Simulation summary

Ba3Sc4O9 (R-3m) | r²SCAN shifted to the HSE06 gap | threshold energy for direct absorption of 1 per micrometer: 5.28 eV | computed offset of the absorption onset above the band gap: 0.33 eV | threshold energy for direct absorption of 10 per micrometer: 5.55 eV | α_dir(589 nm): 0.00 per μm | theoretical maximum power conversion efficiency of a 0.5 μm thick solar cell from direct absorption: 0.0 %
Na3Sr2US6 (C2/m) | r²SCAN+rVV10 shifted to the HSE06 gap | threshold energy for direct absorption of 1 per micrometer: 3.41 eV | computed offset of the absorption onset above the band gap: 0.54 eV | threshold energy for direct absorption of 10 per micrometer: 3.79 eV | α_dir(589 nm): 0.00 per μm | theoretical maximum power conversion efficiency of a 0.5 μm thick solar cell from direct absorption: 2.4 %
S5I2O18 (C2/c) | r²SCAN+rVV10 shifted to the HSE06 gap | threshold energy for direct absorption of 1 per micrometer: 4.58 eV | computed offset of the absorption onset above the band gap: 0.23 eV | threshold energy for direct absorption of 10 per micrometer: 4.97 eV | α_dir(589 nm): 0.00 per μm | theoretical maximum power conversion efficiency of a 0.5 μm thick solar cell from direct absorption: 0.0 %
BaAl2O4 (P6322) | r²SCAN shifted to the HSE06 gap | threshold energy for direct absorption of 1 per micrometer: 6.46 eV | computed offset of the absorption onset above the band gap: 0.85 eV | threshold energy for direct absorption of 10 per micrometer: 7.02 eV | α_dir(589 nm): 0.00 per μm | theoretical maximum power conversion efficiency of a 0.5 μm thick solar cell from direct absorption: 0.0 %
Cs2Mg2InCl7 (I4/mmm) | r²SCAN+rVV10 shifted to the HSE06 gap | threshold energy for direct absorption of 1 per micrometer: 5.23 eV | computed offset of the absorption onset above the band gap: 0.15 eV | threshold energy for direct absorption of 10 per micrometer: 5.41 eV | α_dir(589 nm): 0.00 per μm | theoretical maximum power conversion efficiency of a 0.5 μm thick solar cell from direct absorption: 0.0 %
Cs2RbCdF5 (Immm) | r²SCAN shifted to the HSE06 gap | threshold energy for direct absorption of 1 per micrometer: 7.15 eV | computed offset of the absorption onset above the band gap: 0.98 eV | threshold energy for direct absorption of 10 per micrometer: 7.76 eV | α_dir(589 nm): 0.00 per μm | theoretical maximum power conversion efficiency of a 0.5 μm thick solar cell from direct absorption: 0.0 %
CrMoF5 (P21/c) | r²SCAN+U shifted to the HSE06 gap | threshold energy for direct absorption of 1 per micrometer: 4.10 eV | computed offset of the absorption onset above the band gap: 0.13 eV | threshold energy for direct absorption of 10 per micrometer: 5.06 eV | α_dir(589 nm): 0.00 per μm | theoretical maximum power conversion efficiency of a 0.5 μm thick solar cell from direct absorption: 0.0 %
Cs2NaLiSe2 (Ibam) | r²SCAN+rVV10 shifted to the HSE06 gap | threshold energy for direct absorption of 1 per micrometer: 3.39 eV | computed offset of the absorption onset above the band gap: 0.12 eV | threshold energy for direct absorption of 10 per micrometer: 4.07 eV | α_dir(589 nm): 0.00 per μm | theoretical maximum power conversion efficiency of a 0.5 μm thick solar cell from direct absorption: 1.6 %
C14H28CoN2O12 (P-1) | r²SCAN+U+rVV10 shifted to the HSE06 gap | threshold energy for direct absorption of 1 per micrometer: 4.15 eV | computed offset of the absorption onset above the band gap: 0.01 eV | threshold energy for direct absorption of 10 per micrometer: 5.01 eV | α_dir(589 nm): 0.00 per μm | theoretical maximum power conversion efficiency of a 0.5 μm thick solar cell from direct absorption: 0.0 %
C6H8N6 (C2/c) | r²SCAN+rVV10 shifted to the HSE06 gap | threshold energy for direct absorption of 1 per micrometer: 4.72 eV | computed offset of the absorption onset above the band gap: 0.12 eV | threshold energy for direct absorption of 10 per micrometer: 4.72 eV | α_dir(589 nm): 0.00 per μm | theoretical maximum power conversion efficiency of a 0.5 μm thick solar cell from direct absorption: 0.0 %
AlAsS4 (I222) | r²SCAN+rVV10 shifted to the HSE06 gap | threshold energy for direct absorption of 1 per micrometer: 3.40 eV | computed offset of the absorption onset above the band gap: 0.54 eV | threshold energy for direct absorption of 10 per micrometer: 3.97 eV | α_dir(589 nm): 0.00 per μm | theoretical maximum power conversion efficiency of a 0.5 μm thick solar cell from direct absorption: 1.8 %
RbK(OH)Br (P21/m) | r²SCAN+rVV10 shifted to the HSE06 gap | threshold energy for direct absorption of 1 per micrometer: 5.25 eV | computed offset of the absorption onset above the band gap: 0.14 eV | threshold energy for direct absorption of 10 per micrometer: 6.65 eV | α_dir(589 nm): 0.00 per μm | theoretical maximum power conversion efficiency of a 0.5 μm thick solar cell from direct absorption: 0.0 %
BaBi2B4O10 (P21/c) | r²SCAN shifted to the HSE06 gap+SOC | threshold energy for direct absorption of 1 per micrometer: 4.37 eV | computed offset of the absorption onset above the band gap: 0.08 eV | threshold energy for direct absorption of 10 per micrometer: 4.64 eV | α_dir(589 nm): 0.00 per μm | theoretical maximum power conversion efficiency of a 0.5 μm thick solar cell from direct absorption: 0.0 %
CsNaNpCl6 (P-31c) | r²SCAN+rVV10 shifted to the HSE06 gap | threshold energy for direct absorption of 1 per micrometer: 3.79 eV | computed offset of the absorption onset above the band gap: 0.03 eV | threshold energy for direct absorption of 10 per micrometer: 4.99 eV | α_dir(589 nm): 0.00 per μm | theoretical maximum power conversion efficiency of a 0.5 μm thick solar cell from direct absorption: 0.2 %
C16H14CuIN2S3 (P-1) | r²SCAN+rVV10 shifted to the HSE06 gap | threshold energy for direct absorption of 1 per micrometer: 3.08 eV | computed offset of the absorption onset above the band gap: 0.09 eV | threshold energy for direct absorption of 10 per micrometer: 3.47 eV | α_dir(589 nm): 0.00 per μm | theoretical maximum power conversion efficiency of a 0.5 μm thick solar cell from direct absorption: 3.5 %
Cu2V2O7 (P-1) | r²SCAN shifted to the HSE06 gap | threshold energy for direct absorption of 1 per micrometer: 3.52 eV | computed offset of the absorption onset above the band gap: 0.12 eV | threshold energy for direct absorption of 10 per micrometer: 3.74 eV | α_dir(589 nm): 0.00 per μm | theoretical maximum power conversion efficiency of a 0.5 μm thick solar cell from direct absorption: 1.1 %
Rb3LaSc2Se6 (C2/m) | r²SCAN+rVV10 shifted to the HSE06 gap | threshold energy for direct absorption of 1 per micrometer: 3.19 eV | computed offset of the absorption onset above the band gap: 0.64 eV | threshold energy for direct absorption of 10 per micrometer: 3.30 eV | α_dir(589 nm): 0.00 per μm | theoretical maximum power conversion efficiency of a 0.5 μm thick solar cell from direct absorption: 2.5 %
Eu2ClF3 (P-4m2) | r²SCAN shifted to the HSE06 gap | threshold energy for direct absorption of 1 per micrometer: 3.57 eV | computed offset of the absorption onset above the band gap: 0.71 eV | threshold energy for direct absorption of 10 per micrometer: 3.76 eV | α_dir(589 nm): 0.00 per μm | theoretical maximum power conversion efficiency of a 0.5 μm thick solar cell from direct absorption: 1.7 %
Zn2P2S6 (P-1) | r²SCAN+rVV10 shifted to the HSE06 gap | threshold energy for direct absorption of 1 per micrometer: 4.06 eV | computed offset of the absorption onset above the band gap: 0.29 eV | threshold energy for direct absorption of 10 per micrometer: 4.30 eV | α_dir(589 nm): 0.00 per μm | theoretical maximum power conversion efficiency of a 0.5 μm thick solar cell from direct absorption: 0.0 %
RbK2BiBr6 (R3) | r²SCAN+rVV10 shifted to the HSE06 gap | threshold energy for direct absorption of 1 per micrometer: 4.58 eV | computed offset of the absorption onset above the band gap: 0.02 eV | threshold energy for direct absorption of 10 per micrometer: 4.61 eV | α_dir(589 nm): 0.00 per μm | theoretical maximum power conversion efficiency of a 0.5 μm thick solar cell from direct absorption: 0.0 %
BaSr2PbO5 (Immm) | r²SCAN shifted to the HSE06 gap | threshold energy for direct absorption of 1 per micrometer: 3.46 eV | computed offset of the absorption onset above the band gap: 0.41 eV | threshold energy for direct absorption of 10 per micrometer: 4.22 eV | α_dir(589 nm): 0.00 per μm | theoretical maximum power conversion efficiency of a 0.5 μm thick solar cell from direct absorption: 1.3 %
C8H7NS (P21) | r²SCAN+rVV10 shifted to the HSE06 gap | threshold energy for direct absorption of 1 per micrometer: 4.59 eV | computed offset of the absorption onset above the band gap: 0.10 eV | threshold energy for direct absorption of 10 per micrometer: 4.88 eV | α_dir(589 nm): 0.00 per μm | theoretical maximum power conversion efficiency of a 0.5 μm thick solar cell from direct absorption: 0.0 %
Li5TaO5 (C2/c) | r²SCAN shifted to the HSE06 gap | threshold energy for direct absorption of 1 per micrometer: 5.73 eV | computed offset of the absorption onset above the band gap: 0.23 eV | threshold energy for direct absorption of 10 per micrometer: 6.69 eV | α_dir(589 nm): 0.00 per μm | theoretical maximum power conversion efficiency of a 0.5 μm thick solar cell from direct absorption: 0.0 %
CsAc2(IO6)(O2) (P2/m) | r²SCAN shifted to the HSE06 gap | threshold energy for direct absorption of 1 per micrometer: 4.62 eV | computed offset of the absorption onset above the band gap: 1.00 eV | threshold energy for direct absorption of 10 per micrometer: 5.39 eV | α_dir(589 nm): 0.00 per μm | theoretical maximum power conversion efficiency of a 0.5 μm thick solar cell from direct absorption: 0.0 %